DFT results

Q: What does PBEsol give for NaPbSeI in #160?
A: The lowest optical phonon at the zone centre (negative if imaginary) is 54.32 cm⁻¹, the mean electronic relative permittivity is 6.831, the mean lattice thermal conductivity at 300 K is 1.007 W/(m K), the lattice thermal conductivity across the c axis at 300 K is 1.151 W/(m K), the lattice thermal conductivity along the c axis at 300 K is 0.721 W/(m K) and the mean lattice thermal conductivity at 300 K with a single isotope of each element is 1.009 W/(m K).

Q: What does SevenNet-0 (machine-learned potential) give for CdCuOS in #129 (under biaxial strain of -0.75% in the (100) plane)?
A: The lowest optical phonon at the zone centre (negative if imaginary) is 35.42 cm⁻¹.

Q: What does PET-OMat-S (machine-learned potential) give for WMoCrC₃ in #174?
A: The lowest optical phonon at the zone centre (negative if imaginary) is 222.1 cm⁻¹.

Task: estimate the r²SCAN result for MgS in #136 (under biaxial strain of -2% in the (110) plane).
Answer: lowest optical phonon at the zone centre (negative if imaginary) 51.32 cm⁻¹, mean lattice thermal conductivity at 300 K 16.66 W/(m K), lattice thermal conductivity across the c axis at 300 K 14.91 W/(m K), lattice thermal conductivity along the c axis at 300 K 20.17 W/(m K) and mean lattice thermal conductivity at 300 K with a single isotope of each element 17.15 W/(m K)

Q: What does r2SCAN+D3(BJ) give for Bi₂OS₂ in #72 (+1.5% shear deformation between [100] and [001])?
A: The lowest optical phonon at the zone centre (negative if imaginary) is -60.85 cm⁻¹, the mean electronic relative permittivity is 11.72 and the long-wavelength refractive index (mean over directions) is 3.423.

Task: estimate the PBEsol result for HfSc₃Ta₄Ga₄ in #107 (ε_[100] = -4.5%, uniaxial).
Answer: lowest optical phonon at the zone centre (negative if imaginary) 28.40 cm⁻¹

Q: What does PBEsol give for SiSn in Cm (at 3 GPa)?
A: The lowest optical phonon at the zone centre (negative if imaginary) is 28.67 cm⁻¹.

Q: What does rev-vdW-DF2 give for orthorhombic SiSe₂ in #72?
A: The lowest optical phonon at the zone centre (negative if imaginary) is 54.09 cm⁻¹, the mean lattice thermal conductivity at 300 K is 4.721 W/(m K) and the mean lattice thermal conductivity at 300 K with a single isotope of each element is 4.924 W/(m K).